First-principles data

According to DFT-PBEsol, tetragonal V2As (space group P4/nmm, no. 129) has a computed E_gap of 0.00 eV.
According to DFT-HSE06, tetragonal Ba(BF4)2 (space group P422, no. 89) has a computed E_gap of 9.52 eV.
According to DD-RSH-CAM with spin-orbit coupling, monoclinic InSBr (space group P21/m, no. 11) has a computed E_gap of 3.70 eV.
At the DFT-r2SCAN level, monoclinic NaPa(AsO4)2 (space group C2/m, no. 12) shows a computed E_gap of 2.56 eV.
According to DFT-HSE06, monoclinic K4AuTlSn3 (space group Cc, no. 9) has a computed E_gap of 0.73 eV.
At the an optimally tuned hybrid with spin-orbit coupling level, tetragonal KSr2I4Br (space group I4/mcm, no. 140) shows a computed E_gap of 5.68 eV.
According to DFT-r2SCAN, CuZn (space group Cmmm) has a computed E_gap of 0.00 eV. Experimentally, CuZn (Pm-3m) has a band gap of 0 eV (metallic, no gap).
At the DFT-r2SCAN level, orthorhombic LiAsO2 (space group Pca21, no. 29) shows a computed E_gap of 4.35 eV.